{"compound": "cubic Ba2 Ir1 O6 Sc1", "space_group": "Fm-3m", "system": "neutral scandium self-interstitial, supercell size: 30 atoms", "method": "DFT (r2SCAN)", "maximum host-atom displacement Δr_max [Å]": 2.352}
{"compound": "InAl5As5Sb", "space_group": "Cm", "system": "neutral H interstitial, 36-atom cell", "method": "DFT (r2SCAN)", "maximum host-atom displacement Δr_max [Å]": 0.523}
{"compound": "tetragonal Ba2 Sr1 Zn1", "space_group": "P4/mmm", "system": "neutral zinc self-interstitial, supercell size: 32 atoms", "method": "DFT (r2SCAN)", "maximum host-atom displacement Δr_max [Å]": 0.140}
{"compound": "Pt2B", "space_group": "Fddd", "system": "neutral H interstitial, 24-atom cell", "method": "DFT (r2SCAN)", "maximum host-atom displacement Δr_max [Å]": 0.053}
{"compound": "orthorhombic Ag1 Bi1 Cu1 O4", "space_group": "Imma", "system": "neutral bismuth self-interstitial, supercell size: 28 atoms", "method": "DFT (r2SCAN)", "maximum host-atom displacement Δr_max [Å]": 2.011}
{"compound": "tetragonal In4 Ru1 Y5", "space_group": "P4/mmm", "system": "neutral yttrium vacancy (site 2 of 3), supercell size: 40 atoms", "method": "DFT (r2SCAN)", "maximum host-atom displacement Δr_max [Å]": 0.314}
{"compound": "In3Ga4AlAs8", "space_group": "Amm2", "system": "neutral H interstitial, 32-atom cell", "method": "DFT (r2SCAN)", "maximum host-atom displacement Δr_max [Å]": 0.463}
{"compound": "monoclinic Li2 Mn1 O6 Te1", "space_group": "C2", "system": "neutral hydrogen in an interstitial position, supercell size: 30 atoms", "method": "DFT (r2SCAN)", "maximum host-atom displacement Δr_max [Å]": 0.364}
{"compound": "tetragonal La4 Pt1", "space_group": "I4/m", "system": "neutral hydrogen in an interstitial position, supercell size: 25 atoms", "method": "DFT (r2SCAN)", "maximum host-atom displacement Δr_max [Å]": 0.232}
{"compound": "tetragonal Ga1 Rh5 S8", "space_group": "I-4m2", "system": "neutral oxygen in an interstitial position, supercell size: 28 atoms", "method": "DFT (r2SCAN)", "maximum host-atom displacement Δr_max [Å]": 1.410}
{"compound": "cubic Pt1 Rh3", "space_group": "Pm-3m", "system": "neutral nitrogen in an interstitial position, supercell size: 32 atoms", "method": "DFT (r2SCAN)", "maximum host-atom displacement Δr_max [Å]": 0.089}
{"compound": "SrLaPSe", "space_group": "R3m", "system": "neutral Sr interstitial, 28-atom cell", "method": "DFT-PBEsol", "maximum host-atom displacement Δr_max [Å]": 0.417}
{"compound": "rhombohedral B2 Mn1 O6 Ti1", "space_group": "R-3", "system": "neutral lithium in an interstitial position, supercell size: 40 atoms", "method": "DFT (r2SCAN)", "maximum host-atom displacement Δr_max [Å]": 0.267}
{"compound": "orthorhombic Al1 La2 Pt4 Si3", "space_group": "C222", "system": "neutral aluminum self-interstitial, supercell size: 30 atoms", "method": "DFT (r2SCAN)", "maximum host-atom displacement Δr_max [Å]": 0.932}
{"compound": "orthorhombic Ge1 O1 Sr3", "space_group": "Imma", "system": "neutral oxygen self-interstitial, supercell size: 30 atoms", "method": "DFT (r2SCAN)", "maximum host-atom displacement Δr_max [Å]": 0.646}
{"compound": "hexagonal Al1 Cd1 La3 S7", "space_group": "P6_3", "system": "neutral lithium in an interstitial position, supercell size: 24 atoms", "method": "DFT (r2SCAN)", "maximum host-atom displacement Δr_max [Å]": 0.239}
{"compound": "tetragonal Ni2 Np1 Si2", "space_group": "I4/mmm", "system": "neutral carbon in an interstitial position, supercell size: 40 atoms", "method": "DFT-PBEsol", "maximum host-atom displacement Δr_max [Å]": 0.533}
{"compound": "BaSr3Zn2", "space_group": "C2/m", "system": "neutral H interstitial, 36-atom cell", "method": "DFT (r2SCAN)", "maximum host-atom displacement Δr_max [Å]": 0.214}
{"compound": "trigonal Br6 Ca2 Mn1", "space_group": "P-31m", "system": "neutral argon in an interstitial position, supercell size: 27 atoms", "method": "r2SCAN+rVV10", "maximum host-atom displacement Δr_max [Å]": 0.190}
{"compound": "monoclinic ordered NaAlS0.5Se1.5", "space_group": "C2", "system": "neutral oxygen in an interstitial position, supercell size: 48 atoms", "method": "DFT-PBEsol", "maximum host-atom displacement Δr_max [Å]": 1.052}
{"compound": "K2NiBr5", "space_group": "I4mm", "system": "neutral K interstitial, 32-atom cell", "method": "DFT-PBEsol", "maximum host-atom displacement Δr_max [Å]": 3.180}
{"compound": "HfTi4Se8Te2", "space_group": "P-3m1", "system": "neutral Ti interstitial, 45-atom cell", "method": "r2SCAN+D3(BJ)", "maximum host-atom displacement Δr_max [Å]": 0.072}
{"compound": "tetragonal Ag9 Bi1 In2", "space_group": "P4/mmm", "system": "neutral carbon in an interstitial position, supercell size: 24 atoms", "method": "DFT (r2SCAN)", "maximum host-atom displacement Δr_max [Å]": 0.214}
{"compound": "MgLa2TiO6", "space_group": "C2/m", "system": "neutral O interstitial, 30-atom cell", "method": "hybrid DFT (HSE06)", "maximum host-atom displacement Δr_max [Å]": 0.550}